DFT results

H* on Si-precovered, Ni/Si-terminated NiSi(111) (13.0 Si*/nm²), simulation cell of 1.16 nm² in the surface plane by rev-vdW-DF2 -> shortest bond from adsorbate H to surface Si 1.51 Å
atomic H adsorbed on Si-terminated tetragonal MoSi2(112) precovered with 9.7 H per nm², simulation cell of 1.24 nm² in the surface plane by rev-vdW-DF2 (remark: the surface itself rearranges) -> shortest bond from adsorbate H to surface Si 1.56 Å
H adatom on Mo(110) already carrying 14.3 Si atoms/nm², simulation cell of 1.75 nm² in the surface plane by rev-vdW-DF2 (remark: the surface itself rearranges) -> shortest bond from adsorbate H to surface Si 1.51 Å
NbH3Cp2 adsorbed on Si-terminated NbSi2(10-12) by rev-vdW-DF2 -> shortest bond from adsorbate H to surface Si 1.74 Å, shortest bond from adsorbate H to surface Nb 2.00 Å, longest Nb-C bond length within the adsorbate 2.41 Å, longest C-C bond length within the adsorbate 1.43 Å, longest Nb-H bond length within the adsorbate 1.90 Å
H* on Si-precovered, Co/Si-terminated CoSi(100) (16.2 Si*/nm²), simulation cell of 1.17 nm² in the surface plane by rev-vdW-DF2 (remark: the surface itself rearranges; the layer rearranges into a lower form than its reference; the layer is metastable) -> shortest bond from adsorbate H to surface Si 1.50 Å
atomic H adsorbed on Rh(111) precovered with 15.9 Si per nm², 1.57 nm² cell by rev-vdW-DF2 -> shortest bond from adsorbate H to surface Si 1.49 Å
atomic H adsorbed on Si-terminated C49-TiSi2(021) (axes a < c < b) by rev-vdW-DF2 -> shortest bond from adsorbate H to surface Si 1.56 Å